Simulation summary

(101)-oriented Sr$_{2}$Sb surface (space group I4/mmm) / r2SCAN+rVV10 / γ$_{surf}$: 0.61 J/m2
Ir$_{2}$Zn$_{3}$Sn$_{5}$ (space group P2$_{1}$) / r²SCAN / calculated energy gap: 0.00 eV
Mg$_{2}$CoO$_{4}$ (space group P4$_{1}$22), bands: r2scan, kelvin: 600 / r2SCAN+DMFT on the frontier bands at 600 K, paramagnetic / long-lived local moment along one axis from paramagnetic DMFT on the frontier bands: 1 μB
Sr$_{2}$ZnAsN (space group P2$_{1}$/m) / r²SCAN / mass per unit volume: 4.84 g cm⁻³ / energy above the convex hull of competing phases: -58 meV/atom / crystal binding energy relative to isolated atoms: 3.54 eV per atom
(010)-oriented Ba$_{5}$Ti$_{2}$Tc$_{2}$O$_{13}$ surface (space group Cmcm) / r²SCAN / γ$_{surf}$: 0.42 J/m2
Na$_{4}$PdPtTe$_{4}$ (space group Pmc2$_{1}$) / r2SCAN+rVV10 / calculated energy gap: 0.70 eV
ordered Mg$_{0.8}$Hg$_{0.2}$O (space group R$\bar{3}$m) / r2SCAN+rVV10 / calculated energy gap: 1.88 eV
BiInO$_{3}$ (space group C2/c) / r²SCAN / net magnetic moment μ: 0.00 μB/atom
(10$\bar{1}$4)-oriented HfTi$_{4}$Mn$_{2}$ surface (space group R$\bar{3}$m) / r²SCAN / WF: 3.43 eV
CuBS$_{2}$ (space group R3m) / r²SCAN / ΔE$_{f}$: 0.24 eV per atom
(11$\bar{2}$2)-oriented Ti$_{2}$Fe$_{3}$Al surface (space group P6$_{3}$/mmc) / r²SCAN / WF: 4.11 eV
(110)-oriented V$_{2}$Fe$_{4}$BeSi surface (space group P4/mmm), spin-restricted / r²SCAN / γ$_{surf}$: 3.84 J/m2
TaFe2 (space group P63/mmc), (10-13) surface / r²SCAN / γ$_{surf}$: 2.89 J/m2
ScB (space group Cmcm) / r²SCAN (remark: the magnetic order is undecided) / net magnetic moment μ: 0.12 μB/atom
Li$_{6}$Mg$_{6}$GaAlP$_{8}$ (space group P$\bar{4}$2m) / r2SCANh / calculated band gap with SOC: 2.55 eV / mass per unit volume: 2.16 g cm⁻³ / energy above the convex hull of competing phases: 18 meV/atom
CrV$_{3}$O$_{7}$ (space group P$\bar{1}$) / r2SCAN+U / cell volume per atom: 10.1 Å³/atom